Within r²SCAN, NbIn5Al (No. 123) is found to have a volume of 24 Å³ per atom. Within r²SCAN, BaMnCu2Ge (No. 129) is found to have a formation energy of -0.2 eV per atom.